{"compound": "α-cristobalite SiO2(101) with 4.9 single silanols per nm²", "system": "band of the Si-O stretch of OH bonded to Hf and Si (mixed with the torsion of OH bonded to Si; 2 modes per cell) at the reacting site before the step Hf-O-H* + Hf(NMe2)4 → Hf-O-Hf(NMe2)3* + HNMe2 (earlier: HfCl4 binds at O-H and loses Cl as HCl, then H2O replaces the grafted group's Cl with OH, releasing HCl (three times)), 1.6 nm² cell", "method": "r2SCAN+rVV10", "remark": "not checked against measurements", "infrared intensity (per cell, field normal to the surface) [km/mol]": 44}